Calculated properties

With r²SCAN+rVV10, we obtain for a free-standing (101) film of 5 cation layers cut from tetragonal (P42/nmc) ZrO2 (indexed on a 3.6 × 3.6 × 5.2 Å cell, with 4 × (O replaced by 2 F) on each face per 45 Å² cell) (remark: not checked against measurements; it may have no barrier to the lower form; only metastable) a surface stress along the cell's 7.19 Å edge (positive if tensile) of 0.85 N/m, a surface stress perpendicular to the cell's 7.19 Å edge (positive if tensile) of 3.95 N/m and a magnitude of the shear surface stress along the cell's 7.19 Å edge of 0.05 N/m.